Simulation summary

Calculations on MnNi6Pt5 (Cmmm) with r²SCAN yield a magnitude of the Mn spin magnetic moment with spin-orbit coupling of 3.79 μ_B, a magnitude of the Ni spin magnetic moment with spin-orbit coupling of 0.90 μ_B, a magnitude of the Pt spin magnetic moment with spin-orbit coupling of 0.30 μ_B and a total spin mag. moment incl. SO coupling of 10.29 μB per formula unit.
Calculations on HfCo4Zn (F-43m) with r²SCAN yield a magnitude of the Hf spin magnetic moment with spin-orbit coupling of 0.34 μ_B, a magnitude of the Co spin magnetic moment with spin-orbit coupling of 1.59 μ_B and a total spin mag. moment incl. SO coupling of 5.28 μB per formula unit.